We ran r²SCAN on BaPtP in No. 187 and found that its formation enthalpy is -1.19 eV per atom.
We ran r²SCAN on Ca₃(CN₂)S₂ in No. 12 and found that its formation enthalpy is -1.70 eV per atom.
When YAuTe₂ in No. 12 is calculated with r²SCAN+rVV10, the formation enthalpy is -0.91 eV per atom.
When Th₃Si₅Te in No. 40 is calculated with r²SCAN+rVV10, the formation enthalpy is -0.74 eV per atom.